Simulation summary

## orthorhombic MnNiGe, +1.2% [010] uniaxial strain
GGA-PBE results
volume: 13 Å³/atom

## cubic SrTiO3 (Pm-3m), +2% biaxial strain in the (111) plane
HSE results
calculated band gap: 3.0 eV
observed: unstrained SrTiO3 (cubic perovskite, Pm-3m): band gap = 3.2 eV

## Mo₂SeTe₃, nanosheet, -0.5% uniaxial strain along the shortest lattice vector
GGA-PBE results
remark: doubtful
ionization energy: 5.1 eV

## CsCl-type OsSi, +3% shear deformation between [110] and [001]
MACE-MPA-0 (machine-learned potential) results
energy relative to the unstrained cell: 2.421 meV/atom
shear stress: 2.032 GPa

## monoclinic Li₃Co₂VO₆ (C2/m), -2% [010] uniaxial strain
SevenNet-l3i5 (machine-learned potential) results
energy relative to the unstrained cell: 1.570 meV/atom
uniaxial stress, positive in tension: -2.949 GPa

## trigonal Al₃PAsSb (P3m1), +1.5% shear deformation between [0001] and [112̄0]
PBE0@PBE results
calculated band gap: 1.7 eV

## rhombohedral CrTaN₂ (R3̄m), using the CrMoN₂ cell parameters
GGA-PBEsol results
mean distance to the nearest neighbour: 2.068 Å
mean distance from the Ta site to its 6 nearest neighbours: 2.170 Å

## tetragonal Sn₂Mo₃Ge₅ (I4̄m2)
GGA-PBE results
density of states within about 0.2 eV of the Fermi level: 0.801 states/eV per atom